Simulation summary

[r²SCAN] fcc Fe (Fm-3m, no. 225): theoretical density = 7.64 g/cc, energy above the lowest-energy combination of other phases = 102 meV per atom, cohesive energy per atom = 4.56 eV atom⁻¹, total DOS at the Fermi energy = 0.76 per eV per atom [lab value: density 7.65 g/cm³ (γ, fcc, high-temperature phase), cohesive energy 95.2 kcal/mol (γ, standard sublimation enthalpy)]
[r²SCAN+rVV10] GaBiSe3 (Ama2, no. 40): total magnetic moment per atom = 0.00 μB/atom